First-principles data

At the r²SCAN on HSE06 geometries level, a Niᵢ center in 4H-SiC (4H polytype, charge +2, spin 1, about C3v symmetry, nucleus: C with 4 Si at 1.91 to 1.98 Å and 1 Ni at 2.09 Å, 2.09 Å from the atom with the most spin, mean of 3 alike) (remark: in a test radical the isotropic part was over 25% off the all-electron value) shows an isotropic ¹³C hyperfine coupling a of 18.4 MHz and an axial ¹³C hyperfine coupling b (A∥ = a + 2b) of 4.24 MHz.